First-principles data

MgMnGe (#129) by r²SCAN with spin–orbit coupling -> orbital moments (spins along c, Mn) 0.015 μB, orbital moments (spins along a, Mn) 0.016 μB
CoRhAl2 (P4/mmm) by r²SCAN with spin–orbit coupling -> orbital moments (spins along c, Co) 0.019 μB, orbital moments (spins along a, Co) 0.018 μB
MnAsTe$_{4}$ (#10) by r²SCAN with spin–orbit coupling -> orbital moments (spins along [1 0 0.62], Mn) 0.074 μB, orbital moments (spins along [1 0 0.62], As) -0.003 μB, orbital moments (spins along b, As) -0.002 μB
HfCoRhPt (#47) by r²SCAN with spin–orbit coupling -> orbital moments (spins along b, Rh) 0.025 μB, orbital moments (spins along b, Pt) 0.008 μB, orbital moments (spins along c, Hf) -0.011 μB
RbLuMnTe$_{3}$ (#63) by r²SCAN with spin–orbit coupling -> orbital moments (spins along b, Mn) 0.042 μB, orbital moments (spins along a, Mn) 0.041 μB
ZrCoGe (#62) by r²SCAN with spin–orbit coupling -> orbital moments (spins along b, Zr) 0.000 μB, orbital moments (spins along a, Zr) 0.003 μB
pyrochroite manganese dihydroxide by r²SCAN with spin–orbit coupling -> orbital moments (spins along [0.50 1 0.11], Mn) 0.002 μB, orbital moments (spins along [−0.14 −0.28 1], Mn) 0.002 μB
MnCrCl6 (C2) by r²SCAN with spin–orbit coupling -> orbital moments (spins along b, Mn) -0.004 μB, orbital moments (spins along b, Cr) -0.015 μB, orbital moments (spins along [0.85 0 1], Mn) -0.003 μB, orbital moments (spins along [0.85 0 1], Cr) -0.015 μB